Computed values

RPBE ΔSCF on r²SCAN+rVV10 geometries gives a Ti atom (bonded to 4 O, and to O of the surface) of intact adsorbed Ti(OMe)4 on Ir(111) with one fcc-bound O atom per four top-layer Ir atoms (2×2 periodicity) (surface concentration Γ = 0.98 nm⁻²) (remark: its lab check passed, but had no case like this; its calibration, in a metal, may not carry over; a bond of the surface opens; less sure for a transition metal in a compound) a Ti 2p3/2 core-level binding energy relative to E<sub>F</sub> (calibrated against one experimental peak) of 455.72 eV.